Simulation summary

* FeS [P4/nmm, No. 129], ultrathin sheet, thickness of 3 layers: r²SCAN+rVV10 (remark: doubtful) DOS near E_F (about ±0.2 eV) 0.444 states/eV per atom
* ScTaC2 [R-3m], (11-20) surface, 7.9 Å film: r²SCAN+SOC DOS near E_F (about ±0.2 eV) 0.290 states/eV per atom
* CoPd [C2/m], (100) surface, 17.4 Å film: r²SCAN DOS near E_F (about ±0.2 eV) 0.854 states/eV per atom, near-E_F spin polarization -70.07 %, maximum site-projected spin moment 2.220 μB
* BiSb, slab model of the (11-20) surface, ~9 Å thick, outermost Sb replaced by Sn: PBEsol DOS near E_F (about ±0.2 eV) 0.473 states/eV per atom
* SnSTe [P3m1, No. 156], ultrathin sheet, thickness of 2 layers: r²SCAN+D3(BJ) DOS near E_F (about ±0.2 eV) 0.253 states/eV per atom
* (11-20) In2Bi surface [P-6m2, No. 187], thickness t = 5.4 Å: PBEsol DOS near E_F (about ±0.2 eV) 0.455 states/eV per atom
* TiTaAl4 [Amm2, No. 38]: PBE DOS near E_F (about ±0.2 eV) 0.423 states/eV per atom
* CSi4 [C2/m]: LDA (remark: doubtful) DOS near E_F (about ±0.2 eV) 0.284 states/eV per atom
* (10-10) hexagonal close-packed Os surface, thickness t = 11.9 Å: PBE DOS near E_F (about ±0.2 eV) 0.914 states/eV per atom
* rock salt NiH: r²SCAN DOS near E_F (about ±0.2 eV) 0.380 states/eV per atom, average band velocity magnitude at E_F 4.414 10⁵ m/s
* (100) C16 Al2Cu surface, thickness t = 6.1 Å: PBE DOS near E_F (about ±0.2 eV) 0.412 states/eV per atom
* HfZrSe4 [R-3m], (11-20) surface, 4.9 Å film: PBEsol DOS near E_F (about ±0.2 eV) 0.249 states/eV per atom
* (111) YSn3 surface [Pm-3m, No. 221], thickness t = 10.6 Å: LDA (remark: doubtful) DOS near E_F (about ±0.2 eV) 0.592 states/eV per atom
* (11-20) LiPt surface [P-6m2, No. 187], thickness t = 4.1 Å: PBEsol (remark: doubtful) DOS near E_F (about ±0.2 eV) 0.875 states/eV per atom
* (010) Nb2AsP surface [Imm2, No. 44], thickness t = 6.8 Å: PBEsol DOS near E_F (about ±0.2 eV) 0.584 states/eV per atom
* FeCo2, slab model of the (0001) surface, thickness ≈ 12 Å, indexed as {111} in the underlying cubic cell: PBE DOS near E_F (about ±0.2 eV) 1.257 states/eV per atom, near-E_F spin polarization -72.24 %, maximum site-projected spin moment 2.461 μB